Task: estimate the CHGNet 0.3.0 (machine-learned potential) result for the (100) surface of Ti3Ga (space group Pmmn) (4.6 Å film).
Answer: E$_{surf}$ 1.1 J m-2

Task: estimate the MACE-MPA-0 (machine-learned potential) result for Mn3Rh2Se8 (space group C2/m) (remark: not the ground state).
Answer: E$_{form}$ -0.4 eV/atom

Q: What does r²SCAN give for a neutral Ba monovacancy in BaSbAs$_2$ (space group C2/m) (simulation box of 32 atoms)?
A: The near-Fermi-level density of states (DOS, window half-width ≈ 0.4 eV) is 0.298 states/eV per atom.

Task: estimate the PET-MAD-S 1.6 (machine-learned potential) result for Sc$_5$Ru$_4$Rh(110) surface (space group P4/mmm) (9.0 Å slab).
Answer: E$_{surf}$ 2.1 J m-2

Task: estimate the r2SCAN+SOC result for Ta substituting for Nb in NbMo2CrN4 (space group P3m1) (1 in 4).
Answer: near-Fermi-level density of states (DOS, window half-width ≈ 0.4 eV) 0.501 states/eV per atom

Task: estimate the r²SCAN result for BaCaCdPAs (space group Cmc21).
Answer: calculated minimum direct band gap 1.311 eV

Task: estimate the r²SCAN result for Hf$_2$TaMoSi$_2$ (space group Pmc2$_1$).
Answer: near-Fermi-level density of states (DOS, window half-width ≈ 0.4 eV) 0.265 states/eV per atom

Q: What does r²SCAN give for a neutral Hf self-interstitial in HfIrGa$_5$ (space group P4/mmm) (simulation box of 28 atoms)?
A: The near-Fermi-level density of states (DOS, window half-width ≈ 0.4 eV) is 0.335 states/eV per atom.

Task: estimate the GGA-PBEsol result for S substituting for Se (site 1 of 3) in a sheet of GaSe (1 in 18).
Answer: VBM depth below vacuum 5.6 eV

Task: estimate the r2SCAN+SOC result for Hf$_3$Ti$_2$In$_3$ (space group P6$_3$/mcm).
Answer: near-Fermi-level density of states (DOS, window half-width ≈ 0.4 eV) 0.943 states/eV per atom

Q: What does GGA-PBEsol give for a neutral Sr self-interstitial in SrRuAlO$_6$ (space group P312) (simulation box of 27 atoms)?
A: The near-Fermi-level density of states (DOS, window half-width ≈ 0.4 eV) is 0.394 states/eV per atom, the near-E$_F$ spin polarization is 45.77 %, the M$_{tot}$ per cell is 4.922 μB and the max. atomic spin moment m$_s$ is 0.880 μB.

Task: estimate the r²SCAN result for Na5InO4 (space group Pmmn).
Answer: cell volume per atom 15 Å³/atom

Task: estimate the HISS result for V substituting for Al in Al (space group I4/mmm) (1 in 36).
Answer: near-Fermi-level density of states (DOS, window half-width ≈ 0.4 eV) 0.335 states/eV per atom

Q: What does GGA-PBEsol give for substitutional Ta (16-fold site) in Nb (space group P6$_3$/mmc) (substituted fraction x = 1/36)?
A: The near-Fermi-level density of states (DOS, window half-width ≈ 0.4 eV) is 0.843 states/eV per atom.

Q: What does GGA-PBEsol give for Pb$_2$CdSSe$_2$ (space group I4mm)?
A: The cell volume per atom is 26 Å³/atom.

Q: What does r2SCAN+SOC give for LaRh$_2$P$_2$(100) surface (space group I4/mmm) (6.2 Å slab)?
A: The near-Fermi-level density of states (DOS, window half-width ≈ 0.2 eV) is 0.738 states/eV per atom.

Task: estimate the r2SCAN0 result for ZrSn3S7Se (space group P1).
Answer: calculated maximum gap around the Fermi energy 1.517 eV and calculated gap between the highest occupied and lowest unoccupied levels 1.517 eV

Task: estimate the r²SCAN result for Mg$_2$Zn$_5$Te$_7$ (space group Imm2).
Answer: lattice parameter a 4.387 Å, b-axis length 30.79 Å and unit-cell edge length c 6.225 Å

Q: What does r²SCAN give for a neutral Bi-on-Cd antisite (site 2 of 2) in CdBiSb (space group P1) (simulation box of 36 atoms)?
A: The near-Fermi-level density of states (DOS, window half-width ≈ 0.4 eV) is 0.391 states/eV per atom.

Task: estimate the HSE result for a neutral Te monovacancy (site 1 of 4) in MgZn$_3$S$_2$Te$_2$ (space group P3m1) (simulation box of 48 atoms).
Answer: calculated maximum gap around the Fermi energy 0.847 eV and calculated gap between the highest occupied and lowest unoccupied levels 0.847 eV

Task: estimate the r²SCAN result for a (110) thin film of SrLa$_4$Ag$_5$ (thickness ~8 Å, Zn replacing the outermost Ag atoms).
Answer: near-Fermi-level density of states (DOS, window half-width ≈ 0.2 eV) 1.128 states/eV per atom

Q: What does LDA give for Ni$_7$GaAs$_2$(100) surface (space group I4/mmm) (3.6 Å slab) (remark: doubtful: it includes the strain energy of another functional's geometry)?
A: The E$_{surf}$ is 2.0 J m-2.

Task: estimate the GGA-PBEsol result for a neutral Zn-on-Se antisite (site 1 of 2) in Cd5ZnS4Se2 (space group P3m1) (36-atom cell, from the pure elements).
Answer: defect formation enthalpy ΔH$_f$ 3.2 eV

Q: What does M06-SX give for Pb2SnSeTe2 (space group P1)?
A: The calculated maximum gap around the Fermi energy is 0.615 eV and the calculated gap between the highest occupied and lowest unoccupied levels is 0.615 eV.

Task: estimate the PET-OMat-S (machine-learned potential) result for a neutral Al monovacancy (14-fold site) in Rh$_2$NiAl$_3$ (space group P4/mmm) (relative to the pure elements, supercell of 24 atoms).
Answer: defect formation enthalpy ΔH$_f$ 2.2 eV

Q: What does GGA-PBEsol give for BaSrAl$_4$S$_4$Se$_4$ (space group C222)?
A: The cell volume per atom is 26 Å³/atom.

Task: estimate the BEEF-vdW result for Sn$_4$CdHg$_3$Se$_8$ (space group R3m).
Answer: cell volume per atom 35 Å³/atom

Task: estimate the GGA-PBEsol result for In substituting for Zn in Mn2RuZnN (space group P4/mmm) (1 in 8).
Answer: lattice parameter a 3.775 Å, unit-cell edge length c 4.007 Å, mean dopant–neighbour distance over the 12 closest atoms 2.774 Å and change in average atomic volume 0.922 %

Task: estimate the HISS result for a (110) thin film of Cs$_2$LiFeCl$_6$ (thickness ~14 Å, I replacing the outermost Cl atoms).
Answer: calculated VBM–CBM gap 0.0 eV

Task: estimate the GGA-PBEsol result for CoRh$_2$Se$_3$S (space group R-3m).
Answer: K$_0$ 136 GPa

Task: estimate the r²SCAN result for Ti$_9$ZnIn$_2$ (space group P4/mmm).
Answer: lattice parameter a 4.111 Å and unit-cell edge length c 12.28 Å

Task: estimate the r2SCAN+D3(BJ)-ATM result for Ti$_6$CO$_2$(001) surface (space group Pnnm) (13.3 Å slab) (remark: doubtful: it includes the strain energy of another functional's geometry).
Answer: E$_{surf}$ 2.3 J m-2